Simulation summary

We ran BEEF-vdW on an Al substitutional on Ga in Ti5IrGa2 (I4/mmm, No. 139) (Al doping level: 12.5%) and found that its density of states within about 0.4 eV of the Fermi level is 0.885 states/eV per atom. We ran DFT-PBEsol on Sr2Au2PAs (P-6m2) and found that its shear modulus (Hill average) is 39.58 GPa, its Young's modulus (Hill average) is 99.46 GPa, its elastic constant C11 is 161.4 GPa, its elastic constant C12 is 65.78 GPa, its elastic constant C13 is 30.02 GPa and its elastic constant C33 is 84.36 GPa. We ran HISS on a neutral Te monovacancy (site 3 of 3) in Hf3S2SeTe3 (Cm, No. 8) (simulation box of 27 atoms) and found that its density of states within about 0.4 eV of the Fermi level is 0.281 states/eV per atom. We ran DFT-r2SCAN on Sr2RuGa3 (P63/mmc, No. 194) and found that its energy of formation is -0.41 eV per atom. We ran DFT-PBEsol on Ta4NbW5 (P4/mmm, No. 123) and found that its elastic constant C33 is 386.6 GPa, its elastic constant C44 is 73.84 GPa, its Poisson's ratio (Hill average) is 0.360, its longitudinal speed of sound in a polycrystal is 4.596 km/s, its transverse speed of sound in a polycrystal is 2.151 km/s and its elastic Debye temperature is 283.3 K. We ran r2SCAN+rVV10 on BaBi2O4 (C2/m, No. 12) and found that its computed band gap is 2.99 eV. When a Mg substitutional on In in PdCu4In (F-43m, No. 216) (1 in every 4 substituted) is calculated with r2SCAN+SOC, the substitution energy is -0.31 eV. We ran TASK on Pb substituting for Bi (site 2 of 2) in SiBi4Te7 (P-3m1) (25% Pb) and found that its computed gap between filled and empty levels is 0.000 eV. We ran DFT-PBEsol on a Sb substitutional on Pb (site 1 of 2) in Pb3SnSe4 (Pmn21, No. 31) (1 in every 12 substituted) (remark: doubtful) and found that its substitution energy is 0.95 eV. When a (100)-oriented PtAu3In2 surface (C2/m, No. 12) (6.3 Å thin film) is calculated with DFT-PBEsol, the surface energy is 0.98 J/m². We ran BEEF-vdW on a neutral Ni antisite on the Mn site in Mn2Fe5Ni3 (P2/m, No. 10) (pure-element reservoirs, 40-atom supercell) (remark: doubtful: it includes the strain energy of another functional's geometry) and found that its defect formation energy is -0.73 eV. We ran optB86b-vdW on an I substitutional on S (site 3 of 3) in Hf2PtS6 (P-3m1, No. 164) (1 in every 24 substituted) and found that its computed widest gap near the Fermi level is 0.597 eV and its computed gap between filled and empty levels is 0.000 eV. When L12 Ni3Ge is calculated with DFT-PBEsol, the volume is 11.0 Å³ per atom. When a (11-20)-oriented YHfCoAs2 surface (P63mc, No. 186) (8.0 Å thin film) is calculated with DFT-HSE06, the ionization potential is 3.80 eV. We ran DFT-PBEsol on LiAg3Cu2P2S8 (C2, No. 5) and found that its mean electron mass is 0.23 electron masses. Measurements on undoped Sc2Se3 (Fddd) find a band gap of 2.13 eV. When a Sn substitutional on Sc (site 3 of 3) in scandium(III) selenide (Sc2Se3) (R-3, No. 148) (1 in every 16 substituted) is calculated with HISS, the computed widest gap near the Fermi level is 0.971 eV, the computed gap between filled and empty levels is 0.483 eV, the net spin moment of the cell is 1 μB and the largest spin moment on one atom is 0.217 μB. When SrSbAsO6 (P312, No. 149) is calculated with SCAN+rVV10, the mean electron mass is 0.42 electron masses. When a neutral In antisite on the Pd site in HfPdIn2 (P4/mmm, No. 123) (simulation box of 32 atoms) is calculated with DFT-PBEsol, the density of states within about 0.4 eV of the Fermi level is 0.392 states/eV per atom. We ran DFT-PBEsol on Sr3YZn4 (P4/mmm, No. 123) and found that its bulk modulus is 36 GPa. We ran DFT (LDA) on a neutral In monovacancy in ScTi2InC (P4/mmm, No. 123) (simulation box of 30 atoms) and found that its density of states within about 0.4 eV of the Fermi level is 0.872 states/eV per atom. When a (110)-oriented BaCa2Mg surface (P4mm, No. 99) (11.6 Å thin film) is calculated with optPBE-vdW (remark: doubtful: it includes the strain energy of another functional's geometry), the surface energy is 0.48 J/m². We ran DFT-r2SCAN on Pb substituting for Pt in CoPt3 (Pm-3m) (1 in 24) and found that its density of states within about 0.4 eV of the Fermi level is 0.746 states/eV per atom, its spin polarisation near the Fermi level is -20.61 %, its net spin moment of the cell is 23.32 μB and its largest spin moment on one atom is 2.284 μB. When MgGa5O8 (F-43m, No. 216) is calculated with DFT-HSE06, the density of states within about 0.4 eV of the Fermi level is 0.074 states/eV per atom. When a Eu substitutional on Sr in SrCuAl2 (R-3m, No. 166) (1 in every 8 substituted) is calculated with DFT-PBEsol, the lattice constant a is 4.216 Å, the lattice constant c is 17.24 Å, the mean distance from the doped site to its 20 nearest neighbours is 3.724 Å and the change in volume per atom is -1.092 %. When Pd substituting for Ru (next to 3 Ga, 5 Nb and 6 Ru) in Nb3Ru4Ga (R-3m) (3.57% Pd) is calculated with DFT-HSE06, the density of states within about 0.4 eV of the Fermi level is 0.218 states/eV per atom. We ran DFT-PBEsol on a (110)-oriented Na4GaI5 surface (C2/m, No. 12) (8.6 Å thin film) and found that its surface energy is 0.24 J/m². When Cl substituting for Se in Cd2HgS2Se (Imm2) (1 in 5) is calculated with r2SCAN+D3(BJ), the computed widest gap near the Fermi level is 0.775 eV and the computed gap between filled and empty levels is 0.000 eV. We ran DFT-r2SCAN on a Li substitutional on Au in Sr2Au (I4/mcm, No. 140) (1 in every 8 substituted) and found that its lattice constant a is 7.761 Å, its lattice constant c is 7.318 Å, its mean distance from the doped site to its 10 nearest neighbours is 3.478 Å and its change in volume per atom is 2.351 %. We ran DFT-HSE06 on a (001)-oriented AuCu3In surface (Imma, No. 74) (12.7 Å thin film) and found that its work function is 4.19 eV. We ran DFT-r2SCAN on SrCaHf2O6 (Imm2, No. 44) and found that its lattice constant a is 5.758 Å, its lattice constant b is 8.041 Å and its lattice constant c is 5.730 Å. We ran optB88-vdW on an Y substitutional on Sc (next to 1 C, 1 N and 4 O) in Sc4CNO2 (I4/mmm, No. 139) (1 in every 16 substituted) and found that its density of states within about 0.4 eV of the Fermi level is 0.208 states/eV per atom. We ran SOGGA on a (001)-oriented Pd4Ag5 surface (I4/mmm, No. 139) (7.9 Å thin film) (remark: doubtful: it includes the strain energy of another functional's geometry) and found that its surface energy is 1.59 J/m².